Simulation summary

CsPd2PbSn (I4mm), (0 0 1) face | DFT (PBE) | surface energy γ: 0.2 J/m^2
GaZrS (P4/nmm) | r2SCAN+rVV10 | magnetization M: 0.0 Bohr magnetons per atom
calcium-ferrite-type CaGa2O4 (Pnma) | DFT (r2SCAN) | magnetization M: 0.0 Bohr magnetons per atom
SnGeO3 (P-31c), (0001) surface | r2SCAN+rVV10 | VBM depth below vacuum (semi-local functional): 4.81 eV | electron affinity χ from a semilocal functional: 2.85 eV
TaRuP (Pnma) | DFT (r2SCAN) | formation enthalpy: -0.8 eV/atom
BiCuTe2 (P63mc), (10-11) face | r2SCAN+rVV10 (remark: may be polar) | surface energy γ: 0.5 J/m^2
defect chalcopyrite HgAl2Se4 | hybrid DFT (HSE06) | magnetization M: 0.0 Bohr magnetons per atom
DyScS3 (Pnma) | DFT (r2SCAN) | formation enthalpy: -2.3 eV/atom
CsInZr2O6 (Immm) | r2SCAN+rVV10 | formation enthalpy: -3.0 eV/atom
LiMgPtSn (F-43m) | DFT (r2SCAN) | formation enthalpy: -0.7 eV/atom
ScF3 (Pnma) | DFT (r2SCAN) | ε_∞ (r2SCAN): 2.81
Si: silicon with 1 C, 1 F and 1 H added, and 3 Si removed, in charge state −1, structure c1e976 | Our DFT code (PBEsol) | relative energy (starting structure = 0): -0.68 eV
ThBrF3 (Pnma) | r2SCAN+rVV10 | formation enthalpy: -3.9 eV/atom
Mg4ZnO5 (C2/m) | DFT (r2SCAN) | formation enthalpy: -2.7 eV/atom
Pd3PaSe4 (P42/mmc) | r2SCAN+rVV10 | mass density: 8.54 g cm⁻³ | decomposition energy (negative if stable): 41 meV atom⁻¹ | atomisation energy per atom: 4.66 eV/atom | total density of states (TDOS) at E_F: 0.45 per eV per atom
HfZr2 (Cm), (4 0 -1) face | DFT (r2SCAN) | surface energy γ: 2.1 J/m^2
ZnTe, doped with 10^18.3 cm⁻³ P and 10^17 cm⁻³ Cl, grown at 625 °C with anion share 0.8 | VASP (PBEsol with hybrid band edges) (remark: in holes, at the solubility limit) | log₁₀(doping limit/cm⁻³): 17.57
Li2PtO3 (C2/m) | DFT (r2SCAN) | mass density: 7.67 g cm⁻³ | decomposition energy (negative if stable): -78 meV atom⁻¹ | atomisation energy per atom: 4.39 eV/atom
TiFeSi (Ima2) | BEEF-vdW | calculated band gap: 0.0 eV
CuAsF6 (R-3) | DFT (r2SCAN) | mass density: 4.06 g cm⁻³ | decomposition energy (negative if stable): 94 meV atom⁻¹ | atomisation energy per atom: 3.52 eV/atom
MnFeP4 (P2/m) | DFT (r2SCAN) | volume: 13 Å3/atom
0.85-µm-thick In2AsP layer doped at 1 × 10¹⁵ cm⁻³ | PBE phonon scattering with HSE06-matched bands in an energy-diffusion equation | v_drift of electrons at breakdown: 0.455 10⁷ cm/s
PbIBr (P-3m1), (0001) face | HSE06, with the vacuum from r2SCAN+rVV10 | HSE06-calculated ionization energy (IE): 6.89 eV | HSE06 electron affinity: 3.74 eV
BaTh3Ir2Pt2 (Pmmn) | r2SCAN+rVV10 | magnetization M: 0.0 Bohr magnetons per atom
Pt2Al (Fm-3m) | DFT (PBE) | mass density: 14.03 g cm⁻³ | decomposition energy (negative if stable): 59 meV atom⁻¹ | atomisation energy per atom: 5.63 eV/atom | total density of states (TDOS) at E_F: 0.34 per eV per atom
La2Cu10H (Amm2), no spin | DFT (r2SCAN) | calculated band gap: 0.0 eV
MoS2 incorporating 10% WS2 and 10^20.2 tantalum atoms per cm³, grown at 1100 °C with anion share 0.75 under a hydrogen pressure of 10^−2 bar and subsequently heat-treated at 500 °C | HSE06 defect energies with mass action (remark: hydrogen from H2 or its compound with the anion, whichever gives it the lower chemical potential) | log10 hole carrier concentration (cm-3): 19.25 | log10 concentration at the solubility limit (at./cm³): 20.78 | supersaturation Δμ: -0.569 eV
Sr3Ga2O5Se (P4/mmm) | DFT (r2SCAN) | magnetization M: 0.0 Bohr magnetons per atom
CsTh3As4 (R-3m), (0001) face | DFT (r2SCAN) | E_vac − E_F: 0.8 eV
Si in the Ge(001) surface at a strain of +1% and Te chemical potential Δμ = −0.09 eV | Our DFT code (r2SCAN) | surface free energy: 0.231 J/m^2 | chemical potential at which the surface clears: -0.928 eV | average surface stress τ_avg: -0.420 N/m | distance in Δμ to the closest phase boundary: 0.84 eV | segregation energy (E_segr): -0.0977 eV
KAs4O6F (C2/m) | HSE06+D3 | volume: 16 Å3/atom
HfTe3 (P21/m) | r2SCAN+rVV10 | volume: 29 Å3/atom